{"compound": "RbVCl6", "space_group": "C2/m", "system": "(010) surface, 6.9 Å film", "method": "r²SCAN", "surface formation energy [J m-2]": 0.1}
{"compound": "ZrTiMo2C4", "space_group": "C2/m", "system": "(010) surface, 6.2 Å film", "method": "HISS", "remark": "doubtful: it includes the strain energy of another functional's geometry", "surface formation energy [J m-2]": 3.2}
{"compound": "FrLuS2", "space_group": "P63/mmc", "system": "(11-20) surface, 9.9 Å film", "method": "r²SCAN", "surface formation energy [J m-2]": 0.5}
{"compound": "Cd6SSe4Te", "space_group": "C2", "system": "(100)-oriented surface, 19.4 Å film", "method": "SCAN+rVV10", "remark": "doubtful: it includes the strain energy of another functional's geometry", "surface formation energy [J m-2]": 0.4}
{"compound": "Ni2Rh7", "space_group": "P-31m", "system": "(10-10)-oriented surface, 7.9 Å film", "method": "GGA-PBEsol", "surface formation energy [J m-2]": 2.7}
{"compound": "Mg2GeSe4", "space_group": "I-42m", "system": "(101)-oriented surface, 10.5 Å film", "method": "GGA-PBEsol", "surface formation energy [J m-2]": 0.3}
{"compound": "Co5Nb", "space_group": "Cmmm", "system": "(100)-oriented surface, 3.6 Å film", "method": "GGA-PBEsol", "surface formation energy [J m-2]": 2.9}
{"compound": "AlIn2As3", "space_group": "P6_3mc", "system": "(10-10)-oriented surface, 7.3 Å film", "method": "HSE", "surface formation energy [J m-2]": 0.5}
{"compound": "CuHfSc2", "space_group": "P4/mmm", "system": "(110)-oriented surface, 8.9 Å film", "method": "r²SCAN", "surface formation energy [J m-2]": 1.4}
{"compound": "Cs2LiSb", "space_group": "Cmcm", "system": "(010) surface, 13.1 Å film", "method": "rev-vdW-DF2", "remark": "doubtful: it includes the strain energy of another functional's geometry", "surface formation energy [J m-2]": 0.5}
{"compound": "AgAuK2O4", "space_group": "Amm2", "system": "(010)-oriented surface, 8.6 Å film", "method": "HSE", "surface formation energy [J m-2]": 0.2}
{"compound": "Hf5Fe4Pd", "space_group": "P4/mmm", "system": "(101) surface, 9.1 Å film", "method": "SevenNet-l3i5 (machine-learned potential)", "surface formation energy [J m-2]": 1.9}
{"compound": "Al5Pd2Zr", "space_group": "I4/mmm", "system": "(100)-oriented surface, 10.2 Å film", "method": "r²SCAN", "surface formation energy [J m-2]": 1.7}
{"compound": "IrTaCa", "space_group": "P4/nmm", "system": "(101)-oriented surface, 3.7 Å film", "method": "optPBE-vdW", "remark": "doubtful: it includes the strain energy of another functional's geometry", "surface formation energy [J m-2]": 1.6}
{"compound": "GaRhZr4", "space_group": "I422", "system": "(100)-oriented surface, 9.9 Å film", "method": "LDA", "remark": "doubtful: it includes the strain energy of another functional's geometry", "surface formation energy [J m-2]": 2.2}
{"compound": "ZnPtBa", "space_group": "P-6m2", "system": "(11-20)-oriented surface, 17.5 Å film", "method": "r²SCAN+SOC", "surface formation energy [J m-2]": 0.8}
{"compound": "trivanadium tetrasulfide", "space_group": "C2/m", "system": "(110)-oriented surface, 12.2 Å film", "method": "r²SCAN", "remark": "not the ground state; doubtful: it includes the strain energy of another functional's geometry", "surface formation energy [J m-2]": 0.8}
{"compound": "In2AsBi", "space_group": "I-42d", "system": "(110) surface, 9.2 Å film", "method": "sX-LDA", "remark": "doubtful: it includes the strain energy of another functional's geometry", "surface formation energy [J m-2]": 0.5}
{"compound": "Bi2SnAu", "space_group": "Pmmn", "system": "(100)-oriented surface, 5.9 Å film", "method": "mBEEF", "remark": "doubtful: it includes the strain energy of another functional's geometry", "surface formation energy [J m-2]": 0.4}
{"compound": "Zn2BeTe3", "space_group": "Imm2", "system": "(100)-oriented surface, 6.3 Å film", "method": "HSE", "surface formation energy [J m-2]": 0.3}
{"compound": "GaIn2ScN4", "space_group": "C2/m", "system": "(010)-oriented surface, 6.4 Å film", "method": "AM05", "remark": "doubtful: it includes the strain energy of another functional's geometry", "surface formation energy [J m-2]": 1.8}
{"compound": "PtCo4", "space_group": "I4/m", "system": "(110)-oriented surface, 4.0 Å film", "method": "HSE", "remark": "doubtful: it includes the strain energy of another functional's geometry", "surface formation energy [J m-2]": 1.9}
{"compound": "Al2In2PSb3", "space_group": "Cm", "system": "(010)-oriented surface, 6.6 Å film", "method": "GGA-PBEsol", "surface formation energy [J m-2]": 0.6}
{"compound": "Bi2MgSr2", "space_group": "Cmc2_1", "system": "(110)-oriented surface, 14.1 Å film", "method": "GGA-PBEsol", "surface formation energy [J m-2]": 0.8}
{"compound": "Au2SiTe4", "space_group": "I-42m", "system": "(101)-oriented surface, 5.2 Å film", "method": "HISS", "remark": "doubtful: it includes the strain energy of another functional's geometry", "surface formation energy [J m-2]": 0.2}
{"compound": "Cu2MgBa", "space_group": "R-3m", "system": "(11-20)-oriented surface, 9.0 Å film", "method": "HSE12s", "remark": "doubtful: it includes the strain energy of another functional's geometry", "surface formation energy [J m-2]": 0.6}
{"compound": "HfAs", "space_group": "Cmcm", "system": "(001)-oriented surface, 10.9 Å film", "method": "r²SCAN", "surface formation energy [J m-2]": 1.9}
{"compound": "titanium orthosilicate", "space_group": "P-42_1m", "system": "(001)-oriented surface, 17.1 Å film", "method": "LDA", "remark": "doubtful: it includes the strain energy of another functional's geometry", "surface formation energy [J m-2]": 2.5}
{"compound": "Ti3Ru", "space_group": "Cmcm", "system": "(010) surface, 8.8 Å film", "method": "GGA-PBEsol", "surface formation energy [J m-2]": 2.1}
{"compound": "AuRh2Y2", "space_group": "P4/mbm", "system": "(101)-oriented surface, 10.1 Å film", "method": "r²SCAN", "surface formation energy [J m-2]": 1.4}
{"compound": "In3PdRu2Sc3", "space_group": "P-62m", "system": "(10-10)-oriented surface, 6.6 Å film", "method": "PET-OMAD-S (machine-learned potential)", "surface formation energy [J m-2]": 1.5}
{"compound": "InTi5", "space_group": "Amm2", "system": "(010)-oriented surface, 4.4 Å film", "method": "MACE-MPA-0 (machine-learned potential)", "surface formation energy [J m-2]": 1.6}